Relaxed structures from a DFT study of interstitial Al at the C core of the basal 30° Shockley partial in SiC (P63mc)

They can include metastable forms and reference structures, such as a clean host or a free molecule. Learned potentials proposed many of the starting structures, and made any amorphous part.

The defect in the dipole's cell (AlC448Si448, charge -3), relaxed in r2SCAN:
897
Lattice="19.1785 -20.1684 -0.681 18.2296 20.1684 0.7312 0 0 12.3107" pbc="T T T"
Si 20.819 -2.201 0.134
C 15.428 -0.329 0.074
Si 11.87 0.279 0.103
C 17.259 -17.957 0.187
Si 20.832 -17.337 0.189
C 20.883 -15.444 0.249
C 20.899 -5.356 0.242
Si 19.105 -4.729 0.226
C 13.751 -2.862 0.242
C 19.057 -2.835 0.156
C 24.434 -2.803 0.187
Si 15.493 -2.215 0.177
Si 26.208 -2.14 0.199
C 10.174 -0.394 0.164
C 15.548 -15.434 0.284
Si 19.114 -14.812 0.259
C 19.14 -12.915 0.29
C 24.501 -12.93 0.325
Si 15.584 -12.285 0.321
Si 20.929 -12.296 0.293
C 15.592 -10.402 0.319
C 20.933 -10.402 0.305
Si 17.369 -9.771 0.3
Si 22.718 -9.771 0.329
C 12.035 -7.889 0.344
C 17.363 -7.88 0.28
C 22.708 -7.866 0.322
Si 15.581 -7.255 0.291
Si 20.92 -7.248 0.285
C 15.565 -5.375 0.26
Si 13.78 -4.745 0.292
Si 24.473 -4.7 0.281
C 13.805 -12.902 0.36
C 10.259 -10.388 0.419
C 26.289 -10.404 0.399
Si 12.037 -9.766 0.367
Si 10.254 -7.27 0.396
Si 26.285 -7.217 0.401
C 10.252 -5.41 0.39
C 26.28 -5.302 0.364
Si 10.231 -2.255 0.362
Si 28.073 -9.772 0.47
C 28.067 -7.854 0.49
Si 8.485 -4.772 0.486
Si 29.893 -4.701 0.548
C 8.483 -2.91 0.54
C 31.671 -5.35 0.601
C 29.936 -2.802 0.605
Si 4.989 -2.217 0.629
C 3.204 -2.849 0.651
Si 31.749 -2.193 0.69
C 5.039 -0.329 0.709
C 31.874 -0.297 0.835
Si 3.308 0.307 0.751
Si 35.41 0.32 0.832
Si 8.651 0.27 0.928
Si 30.14 0.344 0.909
C 3.415 2.198 0.864
Si 7.066 2.789 0.949
C 8.866 2.169 1.029
C 30.2 2.243 1.024
Si 33.735 2.846 0.959
C 7.08 4.691 1.022
Si 5.305 5.327 0.978
Si 28.48 2.974 1.142
Si 32.016 5.377 1.067
Si 7.117 7.853 1.057
C 28.492 4.828 1.162
Si 10.707 5.33 1.199
Si 26.712 5.423 1.24
C 10.709 7.242 1.17
C 26.711 7.298 1.229
Si 12.485 7.863 1.238
Si 28.489 7.911 1.169
C 12.472 9.766 1.235
Si 24.929 10.405 1.22
C 24.929 12.281 1.208
C 25.005 2.251 1.317
C 12.52 4.708 1.296
C 23.189 4.752 1.326
Si 21.41 5.372 1.349
C 16.063 7.25 1.305
C 21.39 7.264 1.315
Si 17.833 7.876 1.317
Si 23.157 7.899 1.285
C 17.823 9.766 1.3
C 23.153 9.775 1.263
Si 14.253 10.393 1.274
Si 19.599 10.399 1.294
C 14.255 12.295 1.288
C 19.602 12.291 1.296
Si 12.473 12.921 1.257
Si 17.828 12.914 1.308
Si 23.159 12.912 1.259
C 17.847 14.803 1.336
C 23.168 14.789 1.284
Si 16.077 15.437 1.338
Si 21.407 15.431 1.326
Si 25.076 0.352 1.439
C 14.388 2.199 1.446
C 19.724 2.215 1.438
Si 12.567 2.8 1.397
Si 17.933 2.836 1.443
Si 23.229 2.865 1.375
C 17.882 4.727 1.376
Si 16.089 5.349 1.354
C 16.121 17.332 1.397
Si 17.913 17.962 1.409
C 23.349 -0.3 1.529
Si 19.811 0.319 1.54
C 17.983 19.857 1.484
C 18.067 -0.321 1.581
Si 14.497 0.298 1.591
C 19.914 -17.96 1.712
Si 18.159 -17.329 1.734
C 16.395 -2.844 1.723
C 21.735 -2.825 1.695
Si 18.148 -2.209 1.683
Si 23.502 -2.184 1.691
C 12.772 -0.353 1.653
C 18.209 -15.439 1.792
Si 16.444 -14.804 1.822
Si 21.79 -14.819 1.802
C 21.816 -12.917 1.833
Si 18.252 -12.29 1.834
C 18.26 -10.402 1.838
Si 20.04 -9.771 1.84
C 14.7 -7.885 1.839
C 20.031 -7.874 1.826
Si 18.247 -7.252 1.814
C 12.911 -5.393 1.849
C 18.226 -5.365 1.776
C 23.583 -5.338 1.822
Si 16.437 -4.734 1.784
Si 21.783 -4.721 1.776
C 27.206 -2.723 1.819
Si 12.843 -2.231 1.778
C 16.469 -12.911 1.852
Si 12.924 -12.27 1.91
Si 23.61 -12.303 1.86
C 12.929 -10.396 1.899
C 23.611 -10.401 1.878
Si 14.704 -9.768 1.862
Si 25.397 -9.768 1.927
C 9.365 -7.891 1.947
C 25.389 -7.851 1.93
Si 12.919 -7.262 1.871
Si 23.599 -7.236 1.867
Si 11.132 -4.762 1.907
Si 27.19 -4.658 1.909
C 11.116 -2.9 1.884
Si 9.367 -9.764 1.966
Si 7.589 -7.27 2.008
Si 28.965 -7.227 2.045
C 7.59 -5.408 2.025
C 28.975 -5.318 2.057
Si 5.832 -4.751 2.09
C 5.842 -2.868 2.145
Si 7.625 -2.246 2.108
Si 29.049 -2.161 2.146
Si 32.578 -4.724 2.163
C 32.625 -2.825 2.228
Si 2.335 -2.211 2.201
Si 34.424 -2.202 2.264
C 7.618 -0.369 2.264
C 2.388 -0.318 2.27
Si 0.649 0.316 2.303
Si 5.923 0.291 2.273
Si 27.636 0.55 2.348
C 34.508 -0.306 2.36
Si 32.756 0.33 2.4
C 6.094 2.179 2.438
Si 4.332 2.819 2.426
C 29.273 -0.294 2.455
C 32.839 2.22 2.494
C 4.382 4.714 2.496
Si 9.8 2.733 2.646
Si 31.09 2.863 2.565
C 31.123 4.751 2.613
Si 8.011 5.299 2.586
C 8.013 7.222 2.603
C 27.622 2.369 2.705
C 9.804 4.662 2.688
Si 29.37 5.422 2.693
C 29.377 7.297 2.699
Si 9.8 7.848 2.689
C 9.789 9.76 2.703
Si 25.855 2.919 2.826
C 25.832 4.791 2.799
Si 13.403 5.331 2.838
Si 24.058 5.398 2.847
C 13.387 7.24 2.792
C 24.048 7.282 2.822
Si 15.16 7.866 2.832
Si 25.821 7.908 2.775
C 15.149 9.763 2.82
C 20.489 9.769 2.831
C 25.818 9.779 2.752
Si 11.572 10.392 2.764
Si 16.928 10.394 2.836
Si 22.265 10.403 2.806
C 11.57 12.303 2.783
C 16.932 12.291 2.844
C 22.266 12.287 2.802
Si 15.153 12.915 2.836
Si 20.495 12.914 2.834
C 11.643 2.167 2.905
C 22.368 2.229 2.934
C 15.206 4.719 2.895
C 20.539 4.736 2.902
Si 18.754 5.361 2.904
C 18.729 7.256 2.862
Si 20.498 7.884 2.852
C 15.174 14.808 2.864
C 20.509 14.797 2.86
Si 18.745 15.434 2.883
C 18.779 17.326 2.937
C 26.058 -0.248 2.993
Si 22.452 0.333 3.049
C 17.059 2.207 2.992
Si 15.252 2.823 2.975
Si 20.588 2.847 2.96
C 15.409 -0.33 3.146
C 20.711 -0.314 3.095
Si 17.151 0.31 3.102
C 19.057 -2.836 3.234
Si 20.817 -2.201 3.212
Si 11.782 0.256 3.157
C 17.259 -17.956 3.265
Si 20.819 -17.334 3.265
C 20.876 -15.442 3.328
Si 19.11 -14.809 3.337
C 15.563 -5.374 3.337
C 20.898 -5.357 3.321
Si 19.104 -4.73 3.304
C 13.742 -2.861 3.318
C 24.45 -2.79 3.264
Si 15.484 -2.216 3.253
Si 26.236 -2.12 3.283
C 10.192 -0.477 3.315
C 15.549 -15.433 3.361
C 13.805 -12.902 3.438
C 19.138 -12.913 3.369
C 24.501 -12.931 3.401
Si 15.585 -12.285 3.399
Si 20.927 -12.294 3.372
C 15.592 -10.402 3.397
C 20.932 -10.401 3.383
Si 12.037 -9.766 3.445
Si 17.369 -9.77 3.378
Si 22.716 -9.771 3.409
C 12.035 -7.891 3.421
C 17.363 -7.879 3.358
C 22.707 -7.867 3.401
Si 15.58 -7.254 3.369
Si 20.919 -7.248 3.364
C 26.283 -5.302 3.44
Si 13.776 -4.743 3.37
Si 24.48 -4.694 3.359
Si 10.228 -2.249 3.449
C 10.258 -10.388 3.497
C 26.29 -10.409 3.477
Si 28.073 -9.774 3.549
Si 10.256 -7.269 3.473
Si 26.286 -7.218 3.478
C 10.254 -5.408 3.466
C 28.067 -7.856 3.567
Si 8.482 -4.783 3.552
Si 29.892 -4.702 3.631
C 8.476 -2.933 3.592
C 31.67 -5.351 3.68
C 3.193 -2.853 3.725
C 29.932 -2.804 3.696
Si 4.973 -2.227 3.701
Si 8.639 0.23 3.739
Si 31.744 -2.188 3.775
C 4.989 -0.337 3.772
Si 3.274 0.309 3.824
C 31.855 -0.293 3.932
Si 35.411 0.321 3.91
C 3.391 2.2 3.935
Si 30.1 0.352 4.005
Si 7.037 2.772 4.02
Si 33.735 2.847 4.036
C 8.814 2.121 4.077
C 30.203 2.241 4.109
C 7.081 4.682 4.093
Si 5.304 5.327 4.053
Si 32.017 5.377 4.145
Si 7.117 7.846 4.137
Si 28.475 2.93 4.229
C 28.487 4.804 4.244
C 10.695 7.208 4.239
Si 28.488 7.912 4.246
Si 10.698 5.276 4.256
Si 26.714 5.418 4.319
C 26.712 7.296 4.307
Si 12.476 7.846 4.313
C 12.467 9.755 4.312
C 23.152 9.774 4.34
Si 24.929 10.403 4.298
C 24.927 12.278 4.287
Si 12.472 12.92 4.335
Si 23.158 12.908 4.335
C 25.005 2.261 4.392
C 12.511 4.692 4.368
C 23.189 4.753 4.403
Si 16.083 5.348 4.428
Si 21.411 5.373 4.427
C 16.062 7.248 4.381
C 21.39 7.264 4.393
Si 17.832 7.875 4.395
Si 23.157 7.898 4.363
C 17.822 9.765 4.377
Si 14.249 10.387 4.352
Si 19.599 10.398 4.372
C 14.253 12.291 4.366
C 19.602 12.29 4.374
Si 17.827 12.913 4.387
C 17.847 14.802 4.414
C 23.164 14.782 4.359
Si 16.078 15.436 4.416
Si 21.403 15.428 4.402
Si 25.116 0.369 4.5
C 14.362 2.194 4.514
C 19.721 2.215 4.513
Si 12.525 2.784 4.451
Si 17.929 2.835 4.517
Si 23.231 2.866 4.451
C 17.878 4.727 4.451
C 16.121 17.332 4.474
Si 17.912 17.962 4.488
C 23.369 -0.291 4.59
Si 19.807 0.319 4.616
C 17.981 19.857 4.563
C 12.756 -0.347 4.724
C 18.062 -0.322 4.654
Si 14.476 0.294 4.665
C 19.915 -17.96 4.794
Si 18.159 -17.329 4.815
C 16.394 -2.845 4.798
C 21.738 -2.823 4.77
Si 18.146 -2.21 4.759
Si 23.507 -2.177 4.763
C 18.208 -15.439 4.871
Si 16.444 -14.804 4.901
Si 21.79 -14.82 4.879
C 16.468 -12.912 4.93
C 21.816 -12.918 4.91
Si 18.252 -12.29 4.912
Si 23.611 -12.307 4.939
C 18.259 -10.402 4.917
Si 14.704 -9.768 4.939
Si 20.04 -9.771 4.919
C 14.7 -7.885 4.917
C 20.031 -7.875 4.904
Si 12.919 -7.263 4.948
Si 18.246 -7.252 4.892
Si 23.599 -7.237 4.943
C 12.909 -5.396 4.925
C 18.226 -5.366 4.854
C 23.584 -5.339 4.897
Si 16.436 -4.735 4.861
Si 21.785 -4.72 4.852
C 27.197 -2.734 4.9
Si 12.828 -2.225 4.853
Si 12.924 -12.269 4.987
C 12.929 -10.396 4.977
C 23.611 -10.403 4.956
Si 9.367 -9.764 5.044
Si 25.397 -9.771 5.005
C 9.365 -7.893 5.024
C 25.389 -7.853 5.007
Si 11.129 -4.762 4.993
Si 27.188 -4.662 4.987
C 11.107 -2.909 4.982
Si 7.589 -7.271 5.086
Si 28.965 -7.231 5.123
C 7.588 -5.41 5.1
C 28.972 -5.323 5.136
Si 7.605 -2.296 5.134
C 7.56 -0.444 5.093
Si 5.824 -4.762 5.166
Si 32.581 -4.726 5.24
C 5.824 -2.888 5.215
Si 29.02 -2.15 5.225
C 32.631 -2.829 5.304
Si 2.336 -2.212 5.282
Si 34.428 -2.202 5.341
Si 5.896 0.273 5.309
C 2.386 -0.318 5.356
C 34.518 -0.307 5.438
Si 0.648 0.316 5.386
C 29.159 -0.263 5.516
Si 32.769 0.331 5.47
C 6.053 2.164 5.493
Si 4.314 2.813 5.494
C 32.844 2.221 5.572
Si 31.095 2.865 5.64
C 4.38 4.71 5.57
Si 9.759 2.667 5.731
C 31.125 4.753 5.69
Si 8.007 5.28 5.666
C 8.011 7.209 5.682
C 27.593 2.373 5.779
C 9.79 4.618 5.758
Si 29.372 5.424 5.762
C 29.378 7.299 5.774
Si 9.797 7.834 5.763
C 9.788 9.751 5.778
C 25.818 9.779 5.83
Si 11.57 10.386 5.841
Si 25.841 2.93 5.901
C 25.826 4.798 5.878
Si 13.396 5.32 5.91
Si 24.055 5.402 5.925
C 13.383 7.231 5.866
C 18.729 7.255 5.939
C 24.046 7.284 5.9
Si 15.157 7.862 5.908
Si 20.498 7.884 5.93
Si 25.82 7.908 5.852
C 15.147 9.759 5.897
C 20.489 9.769 5.909
Si 16.927 10.392 5.914
Si 22.265 10.403 5.884
C 11.569 12.299 5.86
C 16.931 12.29 5.922
C 22.267 12.287 5.881
Si 15.152 12.912 5.914
Si 20.496 12.914 5.912
C 15.175 14.806 5.941
C 20.509 14.796 5.94
C 25.95 -0.287 6.049
C 11.622 2.153 5.983
C 22.371 2.228 6.011
Si 15.248 2.818 6.042
Si 20.588 2.846 6.036
C 15.202 4.714 5.968
C 20.539 4.735 5.978
Si 18.753 5.359 5.98
Si 18.745 15.434 5.961
C 18.779 17.326 6.016
Si 22.462 0.334 6.117
Si 27.59 0.554 6.143
C 17.056 2.206 6.063
C 15.415 -0.333 6.213
C 20.717 -0.313 6.169
Si 11.751 0.251 6.226
Si 17.151 0.309 6.174
C 17.261 -17.957 6.346
Si 20.83 -17.338 6.348
C 19.057 -2.836 6.311
C 24.434 -2.803 6.343
Si 15.485 -2.218 6.326
Si 20.819 -2.201 6.288
C 15.548 -15.434 6.44
C 20.882 -15.445 6.407
Si 19.114 -14.812 6.416
C 19.139 -12.915 6.446
C 17.363 -7.88 6.436
Si 15.581 -7.255 6.447
Si 20.92 -7.248 6.441
C 15.564 -5.376 6.414
C 20.899 -5.357 6.398
Si 13.777 -4.747 6.442
Si 19.105 -4.729 6.381
Si 24.474 -4.701 6.437
C 13.745 -2.866 6.388
Si 26.208 -2.14 6.355
C 13.805 -12.902 6.516
C 24.504 -12.941 6.478
Si 15.584 -12.285 6.477
Si 20.929 -12.297 6.451
C 15.592 -10.403 6.475
C 20.933 -10.402 6.462
Si 12.037 -9.767 6.523
Si 17.369 -9.771 6.456
Si 22.717 -9.772 6.487
C 12.035 -7.891 6.499
C 22.707 -7.867 6.479
C 10.25 -5.415 6.546
C 26.281 -5.303 6.519
Si 10.22 -2.249 6.545
Si 8.473 0.123 6.507
C 10.258 -10.388 6.575
C 26.29 -10.413 6.554
Si 28.074 -9.78 6.626
C 28.067 -7.86 6.644
Si 10.254 -7.272 6.551
Si 26.286 -7.219 6.556
Si 8.48 -4.777 6.628
C 10.153 -0.449 6.559
Si 29.894 -4.702 6.704
C 8.469 -2.926 6.657
C 31.671 -5.351 6.756
C 3.2 -2.853 6.804
C 29.936 -2.802 6.761
Si 4.986 -2.224 6.782
Si 31.749 -2.193 6.846
C 5.017 -0.338 6.854
Si 3.299 0.304 6.906
C 31.875 -0.297 6.991
Si 35.412 0.32 6.992
C 8.675 1.952 7.003
C 3.407 2.196 7.022
Si 30.14 0.344 7.065
Si 7.018 2.732 7.069
Si 33.736 2.846 7.116
Si 5.311 5.313 7.129
C 30.2 2.243 7.18
C 7.085 4.655 7.169
Si 32.016 5.377 7.223
Si 7.12 7.84 7.215
Si 28.481 2.974 7.298
C 28.492 4.828 7.318
Si 10.698 5.268 7.32
C 10.697 7.201 7.31
Si 28.489 7.911 7.324
C 12.512 4.681 7.447
Si 26.712 5.423 7.396
C 26.711 7.298 7.385
Si 12.475 7.844 7.387
Si 23.157 7.899 7.441
C 12.467 9.753 7.388
C 23.153 9.775 7.419
Si 14.249 10.386 7.429
Si 19.599 10.398 7.45
Si 24.929 10.405 7.377
C 14.253 12.291 7.444
C 24.929 12.28 7.367
Si 12.472 12.919 7.412
Si 23.159 12.909 7.416
C 23.166 14.782 7.441
C 25.004 2.251 7.473
Si 12.546 2.773 7.508
Si 23.229 2.864 7.53
C 17.878 4.726 7.525
C 23.189 4.752 7.481
Si 16.083 5.344 7.502
Si 21.41 5.372 7.504
C 16.06 7.246 7.457
C 21.39 7.264 7.47
Si 17.831 7.874 7.471
C 17.821 9.765 7.454
C 19.603 12.29 7.453
Si 17.828 12.914 7.464
C 17.847 14.802 7.493
Si 16.078 15.437 7.494
Si 21.406 15.429 7.481
Si 25.076 0.351 7.594
C 14.377 2.189 7.583
C 19.72 2.215 7.589
Si 17.927 2.833 7.59
C 16.122 17.332 7.554
Si 17.915 17.962 7.568
C 17.985 19.857 7.649
C 18.064 -0.322 7.729
C 23.349 -0.3 7.684
Si 14.495 0.288 7.729
Si 19.809 0.319 7.692
C 21.734 -2.826 7.85
Si 18.146 -2.209 7.835
Si 23.502 -2.185 7.846
C 12.78 -0.37 7.784
C 19.923 -17.963 7.874
Si 18.165 -17.331 7.893
C 18.212 -15.441 7.949
C 18.226 -5.366 7.931
Si 16.436 -4.734 7.938
Si 21.783 -4.721 7.931
C 16.393 -2.844 7.874
Si 12.842 -2.242 7.923
Si 16.446 -14.805 7.978
Si 21.799 -14.826 7.957
C 16.47 -12.912 8.008
C 21.82 -12.923 7.988
Si 18.253 -12.291 7.99
Si 23.615 -12.314 8.015
C 18.26 -10.403 7.995
C 23.613 -10.407 8.033
Si 14.704 -9.769 8.017
Si 20.04 -9.772 7.996
C 14.7 -7.886 7.995
C 20.031 -7.875 7.981
Si 12.92 -7.264 8.026
Si 18.246 -7.252 7.969
Si 23.599 -7.237 8.022
C 12.912 -5.397 8.003
C 23.583 -5.339 7.978
C 27.206 -2.724 7.974
Si 12.924 -12.269 8.066
C 12.928 -10.395 8.056
Si 9.367 -9.763 8.122
Si 25.397 -9.77 8.081
C 9.365 -7.891 8.103
C 25.388 -7.853 8.084
Si 11.13 -4.776 8.067
Si 27.191 -4.659 8.064
C 11.115 -2.926 8.055
C 7.642 -0.413 8.11
Si 7.591 -7.263 8.166
Si 28.966 -7.23 8.199
C 7.593 -5.398 8.183
C 28.975 -5.32 8.212
Si 5.833 -4.748 8.244
Si 7.628 -2.226 8.214
Si 32.579 -4.724 8.318
C 5.844 -2.874 8.297
Si 29.049 -2.161 8.301
C 32.625 -2.826 8.384
Si 2.346 -2.212 8.361
Si 34.425 -2.202 8.42
C 2.411 -0.319 8.441
Si 6.001 0.262 8.393
C 34.509 -0.307 8.518
Si 0.664 0.314 8.467
Si 27.635 0.55 8.504
Al 9.199 0.758 8.535
C 29.272 -0.294 8.61
Si 32.756 0.329 8.556
C 6.108 2.156 8.598
C 32.84 2.219 8.65
Si 4.349 2.803 8.584
Si 31.09 2.863 8.721
C 4.393 4.701 8.651
Si 8.012 5.273 8.737
C 31.124 4.751 8.769
Si 29.371 5.422 8.848
C 8.013 7.205 8.761
Si 9.805 7.825 8.846
C 27.622 2.369 8.861
C 9.812 4.714 8.86
C 13.383 7.237 8.941
C 29.377 7.297 8.855
Si 25.82 7.909 8.931
C 9.79 9.748 8.855
C 25.818 9.779 8.909
Si 11.571 10.386 8.918
C 11.569 12.3 8.937
Si 25.855 2.919 8.982
C 15.208 4.713 9.043
C 25.831 4.791 8.954
Si 13.408 5.329 8.992
Si 24.058 5.399 9.003
C 18.728 7.255 9.016
C 24.048 7.282 8.977
Si 15.157 7.863 8.984
Si 20.497 7.884 9.007
C 15.148 9.761 8.974
C 20.489 9.769 8.987
Si 16.927 10.393 8.991
Si 22.265 10.404 8.963
C 16.932 12.291 9
C 22.267 12.288 8.96
Si 15.153 12.914 8.991
Si 20.497 12.915 8.991
C 15.174 14.807 9.019
C 20.512 14.798 9.019
Si 18.748 15.435 9.039
C 26.057 -0.248 9.148
C 11.788 2.112 9.078
C 17.06 2.206 9.14
C 22.366 2.229 9.088
Si 15.251 2.818 9.123
Si 20.585 2.846 9.113
C 20.537 4.735 9.055
Si 18.751 5.359 9.057
C 18.786 17.327 9.095
C 20.709 -0.313 9.248
Si 22.45 0.333 9.203
C 15.419 -0.329 9.294
Si 11.909 0.227 9.326
Si 17.157 0.311 9.252
C 17.262 -17.958 9.422
Si 20.839 -17.342 9.426
C 19.055 -2.836 9.389
C 24.45 -2.79 9.419
Si 15.489 -2.215 9.405
Si 20.815 -2.201 9.367
Si 26.236 -2.12 9.438
C 15.55 -15.434 9.517
C 20.886 -15.449 9.484
Si 19.116 -14.814 9.493
C 19.141 -12.917 9.524
Si 20.93 -12.298 9.527
C 20.933 -10.403 9.538
Si 17.369 -9.771 9.533
C 17.363 -7.88 9.514
Si 15.581 -7.255 9.524
Si 20.919 -7.248 9.519
C 15.564 -5.375 9.492
C 20.898 -5.357 9.476
Si 13.778 -4.746 9.522
Si 19.104 -4.729 9.459
Si 24.48 -4.694 9.514
C 13.746 -2.863 9.471
Si 10.208 3.009 9.497
C 13.806 -12.902 9.594
C 24.51 -12.946 9.557
Si 15.585 -12.285 9.555
C 15.593 -10.403 9.553
C 26.29 -10.407 9.629
Si 12.036 -9.764 9.601
Si 22.718 -9.773 9.563
C 12.033 -7.887 9.578
C 22.707 -7.868 9.556
Si 10.251 -7.266 9.63
Si 26.286 -7.219 9.632
C 10.247 -5.404 9.627
C 26.283 -5.303 9.595
Si 10.239 -2.275 9.592
C 10.265 -0.459 9.565
C 10.258 -10.387 9.653
Si 28.075 -9.777 9.701
C 28.068 -7.857 9.72
Si 8.477 -4.752 9.712
C 31.67 -5.351 9.834
Si 29.892 -4.703 9.786
C 8.469 -2.879 9.757
C 3.212 -2.848 9.884
C 29.932 -2.804 9.851
Si 5.005 -2.221 9.858
Si 31.744 -2.188 9.93
C 5.084 -0.336 9.943
Si 3.338 0.301 9.986
C 31.853 -0.294 10.087
Si 35.415 0.32 10.066
C 3.423 2.193 10.103
Si 30.099 0.352 10.16
Si 7.086 2.704 10.179
Si 33.736 2.846 10.192
Si 5.326 5.303 10.206
C 8.87 1.98 10.32
C 30.203 2.24 10.264
C 7.119 4.639 10.255
Si 32.018 5.377 10.3
Si 7.12 7.848 10.288
Si 28.475 2.93 10.384
C 28.487 4.804 10.399
C 10.711 7.226 10.405
Si 28.488 7.913 10.402
C 24.93 12.283 10.444
C 25.004 2.261 10.547
C 12.555 4.716 10.538
Si 10.727 5.278 10.455
Si 26.714 5.418 10.474
C 16.059 7.248 10.535
C 21.389 7.264 10.547
C 26.712 7.296 10.463
Si 12.48 7.855 10.469
Si 17.831 7.874 10.549
Si 23.157 7.899 10.518
C 12.473 9.762 10.467
C 17.822 9.765 10.532
C 23.153 9.776 10.496
Si 14.252 10.391 10.507
Si 19.599 10.398 10.527
Si 24.93 10.407 10.454
C 14.255 12.294 10.521
C 19.603 12.29 10.53
Si 12.472 12.92 10.489
Si 17.828 12.914 10.542
Si 23.16 12.913 10.493
C 23.171 14.788 10.519
Si 12.58 2.812 10.64
Si 23.229 2.865 10.605
C 17.878 4.726 10.605
C 23.188 4.753 10.558
Si 16.082 5.346 10.582
Si 21.409 5.373 10.581
C 17.848 14.803 10.569
Si 16.079 15.437 10.571
Si 21.411 15.432 10.559
C 16.124 17.332 10.63
Si 17.916 17.962 10.644
C 23.368 -0.291 10.745
Si 25.115 0.368 10.655
C 14.411 2.199 10.687
C 19.721 2.215 10.668
Si 17.928 2.834 10.671
C 17.988 19.856 10.721
C 18.064 -0.321 10.811
Si 14.527 0.303 10.828
Si 19.808 0.319 10.771
C 19.923 -17.963 10.949
C 21.737 -2.822 10.925
Si 18.147 -2.208 10.914
Si 23.506 -2.177 10.918
C 12.814 -0.354 10.901
Si 9.268 0.153 10.908
Si 18.164 -17.332 10.969
C 18.212 -15.441 11.026
Si 21.799 -14.824 11.032
Si 18.247 -7.252 11.047
C 18.226 -5.365 11.009
Si 16.437 -4.733 11.016
Si 21.784 -4.719 11.007
C 16.395 -2.843 10.954
Si 12.853 -2.235 11.014
Si 16.446 -14.805 11.056
C 16.47 -12.912 11.086
C 21.82 -12.921 11.065
Si 12.924 -12.269 11.142
Si 18.253 -12.291 11.067
Si 23.615 -12.309 11.091
C 12.929 -10.394 11.132
C 18.26 -10.403 11.072
C 23.613 -10.405 11.109
Si 14.704 -9.768 11.095
Si 20.04 -9.772 11.073
C 14.7 -7.884 11.072
C 20.031 -7.875 11.059
Si 12.919 -7.262 11.104
Si 23.599 -7.236 11.097
C 12.911 -5.393 11.082
C 23.584 -5.338 11.052
Si 11.132 -4.767 11.146
Si 27.188 -4.662 11.142
C 11.117 -2.906 11.129
C 27.197 -2.733 11.055
Si 9.367 -9.763 11.2
Si 25.398 -9.768 11.158
C 9.364 -7.89 11.181
C 25.389 -7.851 11.162
Si 7.591 -7.262 11.242
Si 28.965 -7.23 11.277
C 7.595 -5.394 11.261
C 28.972 -5.323 11.291
Si 5.835 -4.746 11.325
Si 32.58 -4.725 11.395
C 5.849 -2.865 11.384
Si 2.346 -2.211 11.435
Si 7.628 -2.238 11.355
Si 29.02 -2.15 11.38
C 32.63 -2.829 11.458
Si 34.427 -2.202 11.495
C 2.412 -0.318 11.508
Si 0.663 0.314 11.538
Si 5.991 0.284 11.508
C 7.676 -0.384 11.597
C 34.516 -0.307 11.591
Si 32.768 0.331 11.624
C 29.159 -0.263 11.671
C 6.121 2.168 11.685
C 32.843 2.221 11.726
Si 4.353 2.81 11.662
C 4.395 4.706 11.728
Si 31.094 2.865 11.794
C 31.125 4.753 11.845
Si 8.014 5.313 11.836
C 8.009 7.231 11.835
C 27.593 2.373 11.934
Si 9.928 2.842 11.882
Si 29.372 5.425 11.917
C 29.378 7.299 11.929
Si 9.805 7.846 11.918
C 9.789 9.762 11.935
C 9.79 4.745 11.989
C 25.825 4.798 12.033
C 13.389 7.247 12.028
Si 25.82 7.909 12.007
C 25.818 9.779 11.985
Si 11.573 10.392 11.995
Si 22.265 10.404 12.04
C 11.57 12.303 12.015
C 22.267 12.289 12.036
Si 25.84 2.93 12.056
C 15.216 4.72 12.133
C 20.538 4.735 12.134
Si 13.419 5.342 12.076
Si 18.752 5.359 12.136
Si 24.055 5.402 12.08
C 18.728 7.255 12.094
C 24.046 7.284 12.055
Si 15.162 7.868 12.065
Si 20.497 7.884 12.085
C 15.151 9.764 12.053
C 20.489 9.769 12.064
Si 16.929 10.395 12.069
C 16.933 12.292 12.077
Si 15.154 12.915 12.068
Si 20.496 12.916 12.067
C 15.176 14.807 12.096
C 20.512 14.799 12.095
Si 18.747 15.435 12.116
C 25.95 -0.286 12.204
C 11.717 2.162 12.178
C 17.071 2.208 12.228
C 22.37 2.229 12.167
Si 15.269 2.825 12.211
Si 20.587 2.846 12.192
C 18.785 17.328 12.171
C 20.717 -0.313 12.325
Si 17.162 0.312 12.338
Si 22.462 0.334 12.273
Si 27.589 0.554 12.298
